{"formula": "Cs4CuNi3O8", "sg": "Amm2", "xc": "DFT (r2SCAN)", "ρ [g/cm³]": 4.27, "E_coh per atom [eV per atom]": 3.98}